Calculated properties

[DFT-HSE06] Cu2CoSnSe4 in I-42m, Ge substituting for Sn, 1 in 4: substitution energy = 0.33 eV
[DFT-PBEsol] La₂AsBi in R3̄m, Sn dopant on a Bi site (Sn_Bi), 1 of 7 replaced: DOS within ~0.4 eV of EF = 0.363 states/eV per atom
[DFT-r2SCAN] YbBr₂ in Pnnm, (010) surface, 6.8 Å thick film: specific surface energy = 0.30 J/m2
[DFT-PBEsol] PdNiCuGa in I4̄m2, Si dopant on a Ga site (Si_Ga), 1 of 8 replaced: DOS within ~0.4 eV of EF = 0.344 states/eV per atom